First-principles data

Zn4CoZr5 (P4/mmm, no. 123) by r2SCAN => Bader partial charge averaged over Zr sites 1.14 e, Bader partial charge averaged over Co sites -1.29 e, Bader partial charge averaged over Zn sites -1.10 e